At the r2SCAN+SOC level, Se_N in Z-phase NbCrN (1 out of 8) shows a substitutional energy of 4.1 eV.
At the SCAN+rVV10 level, Cd substituting for V in VIr3 (Pm-3m) (1 in 8) (remark: doubtful: it includes the strain energy of another functional's geometry) shows a substitutional energy of 3.5 eV.
At the PBEsol level, Ge substituting for Al in Sc2Cu4Ga3Al (P-4m2) (1 in 4) shows a substitutional energy of 0.1 eV.
At the PET-OMAD-S (machine-learned potential) level, Pb_In (site 2 of 3) in LaCu6In6 (C2/m) (1 out of 12) shows a substitutional energy of 0.5 eV.
At the r2SCAN+SOC level, Mo_V in VW (Pm-3m) (1 out of 16) shows a substitutional energy of -0.1 eV.
At the SevenNet-0 (machine-learned potential) level, La substituting for Ba in Ba2AuGa3Al4 (P-4m2) (1 in 8) shows a substitutional energy of -0.5 eV.
At the r2SCAN+SOC level, Cd_Au in Au2Cu13 (P-1) (1 out of 4) (remark: doubtful: it includes the strain energy of another functional's geometry) shows a substitutional energy of 0.4 eV.
According to HSE06, In substituting for Si (next to 8 Nb and 2 Si) in TaNb4Si3 (C2/c) (1 in 12) has a substitutional energy of 3.0 eV.
According to HSE06+D3(BJ), Te substituting for S (next to 2 Mo and 1 V) in ZrMo2VS8 (Pmm2) (1 in 16) (remark: doubtful: it includes the strain energy of another functional's geometry) has a substitutional energy of 0.9 eV.
According to vdW-DF-C09, Sn_Bi in BiInMn2O6 (R3) (1 out of 4) (remark: doubtful: it includes the strain energy of another functional's geometry) has a substitutional energy of 0.4 eV.
At the PBEsol level, As substituting for P (site 1 of 3) in W2P3 (C2/m) (1 in 18) shows a substitutional energy of 0.7 eV.
At the PET-MAD-S 1.6 (machine-learned potential) level, As substituting for P (site 3 of 3) in Ga6Al2N5P3 (Cm) (1 in 6) shows a substitutional energy of 0.8 eV.